HfTiCN [Pmm2, no. 25] by DFT (r2SCAN) => N(E) within ~0.4 eV of E_F 0.272 states/eV per atom
InCoMn2 [F-43m, no. 216] by AM05 (remark: doubtful) => N(E) within ~0.4 eV of E_F 0.768 states/eV per atom, spin polarisation of the electronic states near the Fermi level 17.44 %, maximum local spin moment 3.060 μB
W2VNb [F-43m, no. 216], point defect Fe_W (next to 4 V and 4 W), 12.5% Fe doping by DFT-PBEsol => N(E) within ~0.4 eV of E_F 0.709 states/eV per atom
In2Ni4LaCa [Pmm2, no. 25], neutral point defect Ni_Ca, 32 atoms/cell by MS-B86bl => N(E) within ~0.4 eV of E_F 0.781 states/eV per atom
TaFeSr2O6 [Fm-3m, no. 225], neutral point defect Vac_O, 30 atoms/cell by DFT-PBEsol (remark: not the ground state) => N(E) within ~0.4 eV of E_F 0.262 states/eV per atom, spin polarisation of the electronic states near the Fermi level -83.41 %, total magnetic moment per cell 12.98 μB, maximum local spin moment 3.688 μB
Cd4Ni16LuY3 [P-43m, no. 215] by BEEF-vdW => N(E) within ~0.4 eV of E_F 0.933 states/eV per atom, E_mix (ref. YNi4Cd and LuNi4Cd, both F-43m) 0.206 meV/atom
AlPt3 [I4/mcm, no. 140], point defect Co_Al, 1 in every 8 substituted by DFT (r2SCAN) (remark: doubtful: the run may have ended in a false, metastable or unconverged electronic or spin state) => N(E) within ~0.4 eV of E_F 0.581 states/eV per atom, spin polarisation of the electronic states near the Fermi level -10.01 %
Pd2Ge [P31m, no. 157], point defect Sn_Pd (11-fold site), 1 in every 18 substituted by HISS => N(E) within ~0.4 eV of E_F 0.175 states/eV per atom
BiIrSc [F-43m, no. 216], neutral point defect Ar_i, 24 atoms/cell by MS0 => N(E) within ~0.4 eV of E_F 0.702 states/eV per atom
Bi4Ba3O12 [Im-3, no. 204], neutral point defect Vac_Bi, 38 atoms/cell by hybrid DFT (HSE06) (remark: doubtful: the run may have ended in a false, metastable or unconverged electronic or spin state) => N(E) within ~0.4 eV of E_F 0.586 states/eV per atom
Mg2RuIn [P63/mmc], Cd substituting for In, 1 in 8 by DFT (LDA) => N(E) within ~0.4 eV of E_F 0.535 states/eV per atom
SrMg2AuGa [I4mm] by r2SCAN+D4 => N(E) within ~0.4 eV of E_F 0.555 states/eV per atom
Cu3SbSe4 [P-43m], P substituting for Se, 1 in 16 by hybrid DFT (HSE06) => N(E) within ~0.4 eV of E_F 0.238 states/eV per atom
TiRuIrSn [I-4m2], Al substituting for Sn, 1 in 8 by HISS (remark: doubtful: the cell isn't fully relaxed) => N(E) within ~0.4 eV of E_F 0.185 states/eV per atom
BiY2PS2 [P-4m2, no. 115] by DFT (r2SCAN) (remark: doubtful) => N(E) within ~0.4 eV of E_F 0.046 states/eV per atom, E_mix (ref. YBiS and YPS, both P4/nmm) -41.83 meV/atom
L21 AlCu2Ti by HISS => N(E) within ~0.4 eV of E_F 0.300 states/eV per atom
Y3Ir2In4 [P-6], Au substituting for Ir (next to 3 In and 6 Y), 8.33% Au by HISS => N(E) within ~0.4 eV of E_F 0.397 states/eV per atom
TaW6Al [P4/mmm], neutral Al vacancy, 32-atom cell by HSE12s => N(E) within ~0.4 eV of E_F 0.561 states/eV per atom
Sc6Te3SeS2 [C2/m] by HSE12s => N(E) within ~0.4 eV of E_F 0.365 states/eV per atom
CuIrBa2O6 [I4/m, no. 87], neutral point defect H_i, 30 atoms/cell by DFT-PBEsol (remark: not the ground state) => N(E) within ~0.4 eV of E_F 0.523 states/eV per atom, spin polarisation of the electronic states near the Fermi level 15.69 %, total magnetic moment per cell 9.234 μB, maximum local spin moment 1.108 μB
CuPt2Mo4Nb [P-4m2, no. 115], neutral point defect Nb_Pt, 32 atoms/cell by rev-vdW-DF2 => N(E) within ~0.4 eV of E_F 0.760 states/eV per atom
In6N2P3Sb [Pm, no. 6] by HSEsol => N(E) within ~0.4 eV of E_F 0.071 states/eV per atom
body-centered cubic gold by mBEEF => N(E) within ~0.4 eV of E_F 0.276 states/eV per atom
D019 Co3W [P63/mmc, no. 194], point defect Ge_W, 1 in every 6 substituted by DFT (r2SCAN) => N(E) within ~0.4 eV of E_F 0.664 states/eV per atom, spin polarisation of the electronic states near the Fermi level -18.36 %, maximum local spin moment 0.658 μB
B2 PdCu [Pm-3m], Hf substituting for Pd, 1 in 16 by DFT (r2SCAN) (remark: doubtful: the average over energy may be far from the value at the Fermi level itself, and can even change the other way) => N(E) within ~0.4 eV of E_F 0.383 states/eV per atom
A15 InNb3, point defect Au_Nb, 1 in every 24 substituted by DFT (LDA) => N(E) within ~0.4 eV of E_F 1.109 states/eV per atom
IrLa2 [P-3m1, no. 164], neutral point defect H_i, 27 atoms/cell by DFT-PBEsol => N(E) within ~0.4 eV of E_F 0.810 states/eV per atom
InCu6O8Cl [Fm-3m, no. 225], neutral point defect Vac_Cu, 32 atoms/cell by hybrid DFT (HSE06) => N(E) within ~0.4 eV of E_F 0.339 states/eV per atom
Ga2Sc5Si [Fmmm, no. 69], neutral point defect Ga_i, 32 atoms/cell by MS0 => N(E) within ~0.4 eV of E_F 0.827 states/eV per atom
BiSc5Te4 [C2/m, no. 12], point defect S_Te (site 1 of 2), 1 in every 12 substituted by hybrid DFT (HSE06) => N(E) within ~0.4 eV of E_F 0.406 states/eV per atom
nickel aluminum oxide [I41/amd, no. 141], point defect In_Al, 1 in every 8 substituted by DFT (r2SCAN) => N(E) within ~0.4 eV of E_F 0.004 states/eV per atom, total magnetic moment per cell 8 μB, maximum local spin moment 1.663 μB
Ga6RhSr [P4/mmm, no. 123], neutral point defect Vac_Ga (5-fold site), 32 atoms/cell by DFT (LDA) => N(E) within ~0.4 eV of E_F 0.402 states/eV per atom